Calculations on thermal ALD of TiSi2 on Si-terminated C54-TiSi2(111) from Ti(N(CH3)2)3Cp, then Si2H6 (doses: 10 Pa for 2 s then 100 Pa for 10 s, with 5 s purges) with a mean-field microkinetic model on r2SCAN+rVV10//rev-vdW-DF2 (worse than guessing on published processes) (remark: this model missed its lab check; the model has no sink for the precursor's carbon, so any that stays limits growth; saturation is unsure, as dense layers rebuild the surface; no growth of TiSi2, with solid SiC favoured; that may be false, as this functional puts deposition too far uphill) yield a net number of Si atoms deposited per unit area per cycle at 100 °C of 0.00 atoms/nm², a net number of Ti atoms deposited per unit area per cycle at 100 °C of 0.00 atoms/nm², a net number of Si atoms deposited per unit area per cycle at 200 °C of 0.00 atoms/nm², a net number of Ti atoms deposited per unit area per cycle at 200 °C of 0.00 atoms/nm², a net number of Si atoms deposited per unit area per cycle at 300 °C of 0.00 atoms/nm² and a net number of Ti atoms deposited per unit area per cycle at 300 °C of 0.00 atoms/nm².